DFT results

[DFT (r2SCAN)] ThTeS in P4/nmm: magnetic moment per atom = 0.00 μB per atom
[DFT (r2SCAN)] NiRh3O8 in Pmmm: magnetic moment per atom = 0.00 μB per atom
[r2SCANh] Sr2WO5 in Pnma: magnetic moment per atom = 0.00 μB per atom
[DFT (r2SCAN)] Ba3SrAl8 in Pmm2: magnetic moment per atom = 0.00 μB per atom
[HSEsol] Mg26SnSe27 in F-43m: magnetic moment per atom = 0.00 μB per atom
[r2SCAN+rVV10] LiCuAl2Se4 in I-4: magnetic moment per atom = 0.00 μB per atom
[DFT (r2SCAN)] LiMgRuAl in F-43m: magnetic moment per atom = 0.00 μB per atom
[DFT (r2SCAN)] Ge(CN2)2 in P-4n2: magnetic moment per atom = 0.00 μB per atom